* diamond cubic Si (Fd-3m), Mg on Si's site, charge -2, no free-carrier scattering, 1e20 defects/cm³: HSE06 (partly with r2SCAN force constants) + T-matrix and Boltzmann transport (remark: the same calculation in r2SCAN missed its lab check on dopants that give free carriers) kL (T = 300 K, boundary scattering length 20 nm) 13.2 W/mK, kL (T = 300 K, boundary scattering length 100 nm) 25.9 W/mK, kL (T = 300 K, boundary scattering length 1000 nm) 44.8 W/mK
* α-Al2O3, Cl substituting for O, defects of charge +1, no scattering by free electrons or holes, mean over crystal directions: PBEsol (partly with r2SCAN force constants) + T-matrix and Boltzmann transport (remark: the same calculation in r2SCAN missed its lab check on dopants that give free carriers; the defect's scattering is probably a little low) lattice thermal conductivity κL (300 K, 1e17 defects/cm³) 36.5 W/mK, phonon thermal conductivity at room temperature and a defect density of 1 × 10¹⁸ cm⁻³ 36.4 W/mK, phonon thermal conductivity at room temperature and a defect density of 1 × 10¹⁹ cm⁻³ 35.8 W/mK, kph (300 K, defect conc. 1e20 cm⁻³) 31.4 W/mK, phonon thermal conductivity at room temperature and a defect density of 1 × 10²¹ cm⁻³ 19.7 W/mK
* rock-salt MgO, N substituting for O, +1 charge state with 2 unpaired e⁻, excluding scattering by free carriers: PBEsol (partly with r2SCAN force constants) + T-matrix and Boltzmann transport (remark: the same calculation in r2SCAN missed its lab check on dopants that give free carriers; the defect's scattering is probably a little low; leaves out scattering by the defect's spin or reorientation; sensitive to a small gap between the defect's levels) lattice thermal conductivity κL (300 K, 1e17 defects/cm³) 54.2 W/mK, phonon thermal conductivity at room temperature and a defect density of 1 × 10¹⁸ cm⁻³ 53.8 W/mK, phonon thermal conductivity at room temperature and a defect density of 1 × 10¹⁹ cm⁻³ 50.8 W/mK, kph (300 K, defect conc. 1e20 cm⁻³) 36.3 W/mK, phonon thermal conductivity at room temperature and a defect density of 1 × 10²¹ cm⁻³ 13.4 W/mK
* 3C-SiC (F-43m), P on C's site, charge +1, no free-carrier scattering, 1e20 defects/cm³: HSE06 (partly with r2SCAN force constants) + T-matrix and Boltzmann transport (remark: the same calculation in r2SCAN missed its lab check on dopants that give free carriers; may not be converged in the phonon mesh) κL (300 K, defect mass perturbation only) 423 W/mK
* wurtzite AlN (P63mc), Ce on Al's site, charge +1, no free-carrier scattering, 1e20 defects/cm³, averaged over directions: PBEsol (partly with r2SCAN force constants) + T-matrix and Boltzmann transport (remark: the same calculation in r2SCAN missed its lab check on dopants that give free carriers; the defect's scattering is probably a little low) κL (300 K, defect IFC perturbation only) 123 W/mK
* β-Ga2O3, Fe substituting for Ga, octahedral Ga site, charge +2, 3 unpaired electrons, no free-carrier scattering, averaged over directions: HSE06 (partly with r2SCAN force constants) + T-matrix and Boltzmann transport (remark: the same calculation in r2SCAN missed its lab check on dopants that give free carriers; the defect's scattering is probably a little low; leaves out scattering by the defect's spin or reorientation; the change in the bonds probably reaches beyond the atoms calculated) lattice thermal conductivity κL (300 K, 1e17 defects/cm³) 16.2 W/mK, phonon thermal conductivity at room temperature and a defect density of 1 × 10¹⁸ cm⁻³ 16.2 W/mK, phonon thermal conductivity at room temperature and a defect density of 1 × 10¹⁹ cm⁻³ 16.0 W/mK, kph (300 K, defect conc. 1e20 cm⁻³) 14.4 W/mK, phonon thermal conductivity at room temperature and a defect density of 1 × 10²¹ cm⁻³ 9.06 W/mK
* diamond-cubic Ge, O on a lattice site, defect charge -2, off-center O resembling an interstitial next to a vacancy, scattering by free carriers excluded, 1e20 defects per cm³: HSE06 (partly with r2SCAN force constants) + T-matrix and Boltzmann transport (remark: the same calculation in r2SCAN missed its lab check on dopants that give free carriers; rough, as its electronic state depends on the k-points; rough, as an atom is too loosely held to be harmonic; rough, as it relaxed to another structure than r2SCAN's; that move may be an artifact of one k-point) kL (T = 300 K, boundary scattering length 20 nm) 5.56 W/mK, kL (T = 300 K, boundary scattering length 100 nm) 8.93 W/mK, kL (T = 300 K, boundary scattering length 1000 nm) 13.1 W/mK
* β-Si3N4 (P63/m, No. 176), vanadium substituting for Si, defect density 1e20 cm-3, -1 charge state, 2 unpaired spins, electron-phonon scattering not included: PBEsol (partly with r2SCAN force constants) + T-matrix and Boltzmann transport (remark: the same calculation in r2SCAN missed its lab check on dopants that give free carriers; the defect's scattering is probably a little low; leaves out scattering by the defect's spin or reorientation; this method makes the pure crystal's conductivity far too high) lattice thermal conductivity perpendicular to the c axis at room temperature 52.9 W/mK, c-axis lattice thermal conductivity κL at room temperature 97.2 W/mK
* cubic GaAs, Te substituting for As, 1×10²⁰ cm⁻³ of defects in the +1 charge state, neglecting phonon-carrier scattering: r2SCAN + T-matrix and Boltzmann transport (remark: this method missed its lab check on dopants that give free carriers; the defect's scattering is probably a little low) κL (300 K, defect IFC perturbation only) 37.4 W/mK
* cubic BAs (F-43m), interstitial P, charge -1, no free-carrier scattering: HSE06 (partly with r2SCAN force constants) + T-matrix and Boltzmann transport (remark: the same calculation in r2SCAN missed its lab check on dopants that give free carriers; from a small supercell, whose images affect the defect strongly) lattice thermal conductivity κL (300 K, 1e17 defects/cm³) 1580 W/mK, phonon thermal conductivity at room temperature and a defect density of 1 × 10¹⁸ cm⁻³ 1240 W/mK, phonon thermal conductivity at room temperature and a defect density of 1 × 10¹⁹ cm⁻³ 481 W/mK, kph (300 K, defect conc. 1e20 cm⁻³) 137 W/mK, phonon thermal conductivity at room temperature and a defect density of 1 × 10²¹ cm⁻³ 57.0 W/mK
* C (Fd-3m, No. 227), Ca on a lattice site, charge state -1, 1 unpaired electron, free-carrier scattering neglected: HSE06 (partly with r2SCAN force constants) + T-matrix and Boltzmann transport (remark: the same calculation in r2SCAN missed its lab check on dopants that give free carriers; leaves out scattering by the defect's spin or reorientation; from a small supercell, whose images affect the defect strongly) lattice thermal conductivity κL (300 K, 1e17 defects/cm³) 2580 W/mK, phonon thermal conductivity at room temperature and a defect density of 1 × 10¹⁸ cm⁻³ 2370 W/mK, phonon thermal conductivity at room temperature and a defect density of 1 × 10¹⁹ cm⁻³ 1550 W/mK, kph (300 K, defect conc. 1e20 cm⁻³) 503 W/mK
* zinc-blende AlAs (F-43m, No. 216), Se substituting for As, 1×10²⁰ cm⁻³ of defects in the +1 charge state, neglecting phonon-carrier scattering: HSE06 (partly with r2SCAN force constants) + T-matrix and Boltzmann transport (remark: the same calculation in r2SCAN missed its lab check on dopants that give free carriers; the defect's scattering is probably a little low; the change in the bonds probably reaches beyond the atoms calculated) κL (300 K, defect IFC perturbation only) 87.6 W/mK
* zinc indium gallium oxide ZnInGaO4 (R3m, No. 160), Co substituting for Ga, ordered structure, neutral charge state, 2 unpaired electrons, defect concentration 1×10²⁰ cm⁻³: HSE06 (partly with r2SCAN force constants) + T-matrix and Boltzmann transport (remark: the same calculation in r2SCAN missed its lab check; leaves out scattering by the defect's spin or reorientation; the real, disordered material conducts heat much less well) lattice thermal conductivity perpendicular to the c axis at room temperature 27.7 W/mK, c-axis lattice thermal conductivity κL at room temperature 19.5 W/mK
* zinc-blende GaP (F-43m), V on Ga's site, neutral, 2 unpaired electrons: r2SCAN + T-matrix and Boltzmann transport (remark: this method missed its lab check; leaves out scattering by the defect's spin or reorientation) lattice thermal conductivity κL (300 K, 1e17 defects/cm³) 104 W/mK, phonon thermal conductivity at room temperature and a defect density of 1 × 10¹⁸ cm⁻³ 103 W/mK, phonon thermal conductivity at room temperature and a defect density of 1 × 10¹⁹ cm⁻³ 97.0 W/mK, kph (300 K, defect conc. 1e20 cm⁻³) 66.7 W/mK, phonon thermal conductivity at room temperature and a defect density of 1 × 10²¹ cm⁻³ 28.5 W/mK
* zinc-blende GeSi (F-43m), interstitial Mg, ordered model, charge +2, no free-carrier scattering: PBEsol (partly with r2SCAN force constants) + T-matrix and Boltzmann transport (remark: the same calculation in r2SCAN missed its lab check on dopants that give free carriers; the real, disordered material conducts heat much less well) lattice thermal conductivity κL (300 K, 1e17 defects/cm³) 109 W/mK, phonon thermal conductivity at room temperature and a defect density of 1 × 10¹⁸ cm⁻³ 108 W/mK, phonon thermal conductivity at room temperature and a defect density of 1 × 10¹⁹ cm⁻³ 102 W/mK, kph (300 K, defect conc. 1e20 cm⁻³) 74.3 W/mK, phonon thermal conductivity at room temperature and a defect density of 1 × 10²¹ cm⁻³ 35.5 W/mK
* monoclinic HfO2 (P21/c), C on Hf's site, charge -4, C relaxed off the site, like an interstitial beside a vacancy, no free-carrier scattering, 1e20 defects/cm³, averaged over directions: PBEsol (partly with r2SCAN force constants) + T-matrix and Boltzmann transport (remark: the same calculation in r2SCAN missed its lab check on dopants that give free carriers; the defect's scattering is probably a little low; the host's anharmonic force constants fit less well than usual) κL (300 K, defect IFC perturbation only) 7.83 W/mK
* zinc-blende InP (F-43m), F on P's site, neutral, F relaxed off the site, like an interstitial beside a vacancy: PBEsol (partly with r2SCAN force constants) + T-matrix and Boltzmann transport (remark: the same calculation in r2SCAN missed its lab check; rough, as an atom is too loosely held to be harmonic) lattice thermal conductivity κL (300 K, 1e17 defects/cm³) 50.3 W/mK, phonon thermal conductivity at room temperature and a defect density of 1 × 10¹⁸ cm⁻³ 44.9 W/mK, phonon thermal conductivity at room temperature and a defect density of 1 × 10¹⁹ cm⁻³ 28.7 W/mK, kph (300 K, defect conc. 1e20 cm⁻³) 12.4 W/mK
* wurtzite ZnO, Ti substituting for Zn, 1×10²⁰ cm⁻³ of defects in the +2 charge state, neglecting phonon-carrier scattering: r2SCAN + T-matrix and Boltzmann transport (remark: this method missed its lab check on dopants that give free carriers; the defect's scattering is probably a little low) lattice thermal conductivity perpendicular to the c axis at room temperature 36.1 W/mK, c-axis lattice thermal conductivity κL at room temperature 38.3 W/mK
* zinc-blende GaSb (F-43m, No. 216), C substituting for Ga, 1×10²⁰ cm⁻³ of defects in the +1 charge state, neglecting phonon-carrier scattering: r2SCAN + T-matrix and Boltzmann transport (remark: this method missed its lab check on dopants that give free carriers; the defect's scattering is probably a little low) kL (T = 300 K, boundary scattering length 20 nm) 3.63 W/mK, kL (T = 300 K, boundary scattering length 100 nm) 7.74 W/mK, kL (T = 300 K, boundary scattering length 1000 nm) 16.1 W/mK
* c-BN, W substituting for B, neutral charge state, 1 unpaired electron, defect concentration 1 × 10²⁰ cm⁻³: PBEsol (partly with r2SCAN force constants) + T-matrix and Boltzmann transport (remark: the same calculation in r2SCAN missed its lab check; leaves out scattering by the defect's spin or reorientation; from a small supercell, whose images affect the defect strongly; the force constants are rough; sensitive to a small gap between the defect's levels) κL (300 K, defect mass perturbation only) 324 W/mK, κL (300 K, defect IFC perturbation only) 343 W/mK
* rutile GeO2, Ga substituting for Ge, q = -1, defect density 1×10²⁰ cm⁻³, without phonon-carrier scattering, orientational average: PBEsol (partly with r2SCAN force constants) + T-matrix and Boltzmann transport (remark: the same calculation in r2SCAN missed its lab check on dopants that give free carriers; the defect's scattering is probably a little low) kL (T = 300 K, boundary scattering length 20 nm) 13.5 W/mK, kL (T = 300 K, boundary scattering length 100 nm) 24.1 W/mK, kL (T = 300 K, boundary scattering length 1000 nm) 36.1 W/mK